First-principles data

r2SCAN+rVV10 run on KAgCdSe₂ in Cmme finished: enthalpy of formation = -0.76 eV per atom
DFT (r2SCAN) run on KOsF₈ in P4/nmm finished: enthalpy of formation = -2.08 eV per atom
r2SCAN+U run on Na₄CoPd₃O₈ in C2/m finished: enthalpy of formation = -1.18 eV per atom
DFT (r2SCAN) run on Sr₂Pd₄Ge₃Sb in P4̄m2 finished: enthalpy of formation = -0.72 eV per atom
DFT (r2SCAN) run on La₂MgSi₃ in Fmmm finished: enthalpy of formation = -0.62 eV per atom
r2SCAN+rVV10 run on NaBiPaS₄ in Imma finished: enthalpy of formation = -1.28 eV per atom
r2SCAN+rVV10 run on K3AgPu2Se6 in C2/m finished: enthalpy of formation = -1.41 eV per atom
DFT (r2SCAN) run on Mg3Pd2In2 in R-3m finished: enthalpy of formation = -0.50 eV per atom
DFT (r2SCAN) run on Sc₂PdCuAl₄ in Amm2 finished: enthalpy of formation = -0.66 eV per atom
DFT (r2SCAN) run on La₂ReOs₂B₅ in C2 finished: enthalpy of formation = -0.53 eV per atom
DFT (r2SCAN) run on Sc4IrPd2Zn in R-3m finished: enthalpy of formation = -0.85 eV per atom
DFT (r2SCAN) run on KTlGe2O6 in C2/c finished: enthalpy of formation = -1.62 eV per atom
DFT (r2SCAN) run on Cs₂W₂O₇ in P2₁/c finished: enthalpy of formation = -2.38 eV per atom
DFT (r2SCAN) run on SrRh₃Cu₂ in P6/mmm finished: enthalpy of formation = -0.12 eV per atom
DFT (r2SCAN) run on BaB₄O₇ in Pmn2₁ finished: enthalpy of formation = -2.81 eV per atom
DFT (r2SCAN) run on Sr2NiPt4Ge3 in P-4m2 finished: enthalpy of formation = -0.74 eV per atom
DFT (r2SCAN) run on Hf₆MnGa₂ in P6̄2m finished: enthalpy of formation = -0.29 eV per atom
DFT (r2SCAN) run on La2Pd2Au3 in C2/m finished: enthalpy of formation = -0.83 eV per atom
r2SCAN+rVV10 run on K2YUTe4 in P2/m finished: enthalpy of formation = -1.46 eV per atom
DFT (r2SCAN) run on V₁₄Al in P4₂/mnm finished: enthalpy of formation = 0.00 eV per atom
DFT (r2SCAN) run on VCoRuAl in F4̄3m finished: enthalpy of formation = -0.53 eV per atom
DFT (r2SCAN) run on Ca₂Pt₆Ge in C2/m finished: enthalpy of formation = -0.81 eV per atom
r2SCAN+rVV10 run on Tl₃Pr₃HfS₈ in R3̄m finished: enthalpy of formation = -1.67 eV per atom
DFT (r2SCAN) run on Hf₂RuRh in Pmma finished: enthalpy of formation = -0.86 eV per atom
r2SCAN+rVV10 run on C₄H₁₀N₂O₂ in Pnma finished: enthalpy of formation = -0.46 eV per atom
DFT (r2SCAN) run on Sc₆Se₂S in P2₁/c finished: enthalpy of formation = -1.24 eV per atom
DFT (r2SCAN) run on AmVS₃ in Pnma finished: enthalpy of formation = -1.60 eV per atom
r2SCAN+rVV10 run on KLiPtCl₆ in P312 finished: enthalpy of formation = -1.38 eV per atom
r2SCAN+rVV10 run on AuSn₄As₃ in R3m finished: enthalpy of formation = 0.00 eV per atom
r2SCAN+rVV10 run on C₁₄H₁₁BrClNO in P1̄ finished: enthalpy of formation = -0.08 eV per atom
DFT (r2SCAN) run on Pd₈Cu₂S in Immm finished: enthalpy of formation = -0.08 eV per atom
DFT (r2SCAN) run on La₂Pd₂Pt₆P in Amm2 finished: enthalpy of formation = -0.97 eV per atom